Computed values

LaSnSe (space group P4/nmm); DFT (r2SCAN); lattice parameter a: 4.222 angstrom; lattice constant c: 9.643 angstrom; density ρ: 6.503 g/cc; mean nearest-neighbor separation: 3.037 angstrom; shortest interatomic distance d_min: 2.985 angstrom
Gd2O2Te (space group I4/mmm), (101) surface, 11.2 Å film; DFT (r2SCAN); net spin moment: 2.80 Bohr magnetons per atom
NaLa₂NbO₆ (space group R3), neutral point defect V_La (site 2 of 2), 30 atoms/cell; hybrid DFT (HSE06); mean radial shift ⟨Δr⟩ of the defect's first neighbours (negative if inward): 0.410 angstrom; maximum host-atom displacement Δr_max: 0.963 angstrom
D019 Ni₃Sn, point defect Li_Sn, substitution level 1/6; HISS; DOS near EF (about ±0.4 eV): 0.455 states/eV per atom
CdHg₂Te₃(110) slab (space group F222), 6.0 Å slab; DFT-LDA; electron affinity: 4.56 eV
WMoRhAl5 (space group P4/mmm), Cd substituting for Al (next to 6 Al, 2 Mo, 2 Rh and 2 W), 1 in 20; WC; DOS near EF (about ±0.4 eV): 0.686 states/eV per atom
PdGaAl (space group I4mm); DFT (r2SCAN); lattice parameter a: 3.344 angstrom; lattice constant c: 8.036 angstrom
Pd₂AuSn₄(101̄1) slab (space group R3̄m), 7.5 Å slab; r²SCAN+SOC; calculated band-gap energy: 0.00 eV
LaZnAl (space group P4/nmm), point defect Ga_Al, substitution level 1/8; DFT (PBEsol); energy of substitution: -0.20 eV
Tl₃SeF(100) slab (space group P2₁/m), 15.2 Å slab; hybrid DFT (HSE06); calculated band-gap energy: 1.16 eV
MnGaSi (space group I4/mmm); r²SCAN+rVV10; DOS near EF (about ±0.4 eV): 0.517 states/eV per atom
lithium orthoantimonate (Li₃SbO₄) (space group P2/c); MVS; calculated widest gap in the density of states around EF: 4.381 eV; calculated E_gap (HOMO-LUMO): 4.381 eV
Ti₂Si₃C₅ (space group Imm2), point defect N_C (next to 4 Si), substitution level 1/25; vdW-DF3-opt1; calculated widest gap in the density of states around EF: 1.018 eV; calculated E_gap (HOMO-LUMO): 0.000 eV
Mg₆Sn₅Bi(001) slab (space group Immm), 14.5 Å slab; hybrid DFT (HSE06) (remark: doubtful: it includes the strain energy of another functional's geometry); γ_surf: 0.51 J m-2
Cr3Mn4 (space group I4/mmm), (101) surface, 8.2 Å film; DFT (r2SCAN); DOS near EF (about ±0.2 eV): 1.185 states/eV per atom
SnSeTe (space group P2₁/m); r²SCAN+rVV10; average volume per atom: 29.5 A^3/atom